Simulation summary

monoclinic HfO₂(001) sandwiched between TaC(001) electrodes, Ta atom (bonded to 5 C at 2.14 to 2.33 Å; 2.2 Å from the defect's centre; in the electrode's outer plane) at an O vacancy (2.1 Å into the monoclinic HfO2(001) from the electrode's outer plane) in a stack / r2SCAN ΔSCF (remark: atoms' shifts narrowly missed their lab check; one small model of the interface; the stack has a lower, rebuilt form; atoms move off their sites) / core-level Ta 4f binding-energy shift (relative to the same atom without the defect) -0.09 eV
HfZrO₄ (HZO) [Pc], Ta at the Hf position adjacent to Mg at the Hf position (TaHf–MgHf), polar orthorhombic phase, Hf and Zr in alternate (001) planes, charge -1, atom: Ta with 7 O at 1.87 to 2.25 Å, part of the defect / HSE06 ΔSCF on r2SCAN geometries (remark: such values missed their lab check, which had only other elements; the frozen core may make Ta's shifts 10 to 20% too large) / core-level Ta 4f binding-energy shift (relative to Ta on Hf's site at charge +1) -0.43 eV
m-zirconia, vacant Zr site adjacent to Ta at the Zr position (VZr–TaZr), charge -3, atom: Ta with 7 O at 1.84 to 2.35 Å, part of the defect / PBEsol ΔSCF on r2SCAN geometries (remark: such values missed their lab check, which had only other elements; the frozen core may make Ta's shifts 10 to 20% too large) / core-level Ta 4f binding-energy shift (relative to Ta on Zr's site at charge +1) -1.04 eV
beta-Si3N4 [P63/m], Ta on Si's site, charge -1, atom: Ta with 5 N at 1.95 to 2.67 Å, part of the defect / HSE06 ΔSCF on r2SCAN geometries (remark: such values missed their lab check, which had only other elements; the ground state's spin is unsure; the frozen core may make Ta's shifts 10 to 20% too large) / core-level Ta 4f binding-energy shift (relative to Ta on Si's site at charge +1) -3.28 eV